DFT results

Sc3AsOS (P21/m) was studied in r2SCAN, where its unscreened Drude plasma frequency ħω_p equals 2.55 eV, its smallest principal Drude plasma energy ħω_p equals 1.17 eV, its first (lowest) plasmon energy equals 16.84 eV, its solar absorptance α_s (opaque) equals 58 %, its daylight transmission at 10 nm thickness equals 59 % and its hyperbolic bandwidth equals 0.00 eV. Within r2SCAN, hexagonal LaPdGa (P-62m) is found to have an unscreened Drude plasma frequency ħω_p of 3.20 eV, a smallest principal Drude plasma energy ħω_p of 2.84 eV, a first (lowest) plasmon energy of 12.69 eV, a solar absorptance α_s (opaque) of 42 %, a daylight transmission at 10 nm thickness of 24 % and a hyperbolic bandwidth of 0.00 eV.